compound	case	method	distance from the Pb atom to its nearest neighbour, N (charge +1) [Å]	displacement of the Pb atom from the lattice site (charge +1) [Å]
InN	Pb_In	DD-RSH-CAM	2.17	0.01